Simulation summary

Yb2PtGe6 (Amm2)
functional: r²SCAN
plasma energy: 3.66 eV
vF,rms: 4.23 ×10⁵ m/s
electrical resistivity times electron MFP: 17.5 ×10⁻¹⁶ Ω m²
lowest free-carrier plasma energy: 2.02 eV
plasma frequency along the direction where it is highest: 4.29 eV
best-axis ρλ: 12.9 ×10⁻¹⁶ Ω m²

LaIr2Sn4 (Pnma)
functional: r²SCAN
plasma energy: 2.84 eV
vF,rms: 5.13 ×10⁵ m/s
electrical resistivity times electron MFP: 33.5 ×10⁻¹⁶ Ω m²
lowest free-carrier plasma energy: 1.34 eV
plasma frequency along the direction where it is highest: 4.19 eV
best-axis ρλ: 16.2 ×10⁻¹⁶ Ω m²

MnPd2Au6 (C2/m)
functional: r²SCAN
plasma energy: 5.07 eV
vF,rms: 7.80 ×10⁵ m/s
electrical resistivity times electron MFP: 15.8 ×10⁻¹⁶ Ω m²
lowest free-carrier plasma energy: 4.78 eV
plasma frequency along the direction where it is highest: 5.47 eV
best-axis ρλ: 13.4 ×10⁻¹⁶ Ω m²

Sc4RhBi (P21/m)
functional: r²SCAN
plasma energy: 1.63 eV
vF,rms: 1.88 ×10⁵ m/s
electrical resistivity times electron MFP: 37.8 ×10⁻¹⁶ Ω m²
lowest free-carrier plasma energy: 1.46 eV
plasma frequency along the direction where it is highest: 1.81 eV
best-axis ρλ: 32.5 ×10⁻¹⁶ Ω m²

Ti3SiN4 (Pm-3m)
functional: r²SCAN
plasma energy: 5.80 eV
vF,rms: 4.93 ×10⁵ m/s
electrical resistivity times electron MFP: 8.13 ×10⁻¹⁶ Ω m²

TiCu5In2 (P4/mmm)
functional: r²SCAN
plasma energy: 3.16 eV
vF,rms: 4.23 ×10⁵ m/s
electrical resistivity times electron MFP: 23.0 ×10⁻¹⁶ Ω m²
lowest free-carrier plasma energy: 2.96 eV
plasma frequency along the direction where it is highest: 3.26 eV
best-axis ρλ: 22.7 ×10⁻¹⁶ Ω m²

Ba5SrPt4 (C2/m)
functional: r²SCAN
plasma energy: 2.03 eV
vF,rms: 3.84 ×10⁵ m/s
electrical resistivity times electron MFP: 48.9 ×10⁻¹⁶ Ω m²
lowest free-carrier plasma energy: 1.88 eV
plasma frequency along the direction where it is highest: 2.17 eV
best-axis ρλ: 44.2 ×10⁻¹⁶ Ω m²

Ba6MgPd (Amm2)
functional: r²SCAN
plasma energy: 1.17 eV
vF,rms: 2.29 ×10⁵ m/s
electrical resistivity times electron MFP: 86.1 ×10⁻¹⁶ Ω m²
lowest free-carrier plasma energy: 0.99 eV
plasma frequency along the direction where it is highest: 1.38 eV
best-axis ρλ: 64.8 ×10⁻¹⁶ Ω m²

YbRhO3 (Cmcm)
functional: r²SCAN
plasma energy: 0.43 eV
vF,rms: 0.45 ×10⁵ m/s
electrical resistivity times electron MFP: 150 ×10⁻¹⁶ Ω m²
lowest free-carrier plasma energy: 0.15 eV
plasma frequency along the direction where it is highest: 0.59 eV
best-axis ρλ: 93.0 ×10⁻¹⁶ Ω m²

PdAg4Zn15 (P4/mmm)
functional: r²SCAN
plasma energy: 8.08 eV
vF,rms: 13.0 ×10⁵ m/s
electrical resistivity times electron MFP: 10.3 ×10⁻¹⁶ Ω m²
lowest free-carrier plasma energy: 7.91 eV
plasma frequency along the direction where it is highest: 8.17 eV
best-axis ρλ: 10.0 ×10⁻¹⁶ Ω m²

SnSbF6 (Fm-3m)
functional: r²SCAN
plasma energy: 2.84 eV
vF,rms: 5.15 ×10⁵ m/s
electrical resistivity times electron MFP: 32.9 ×10⁻¹⁶ Ω m²

Ba4TiNb3O12 (Im-3m)
functional: r²SCAN+U
plasma energy: 4.03 eV
vF,rms: 5.86 ×10⁵ m/s
electrical resistivity times electron MFP: 17.8 ×10⁻¹⁶ Ω m²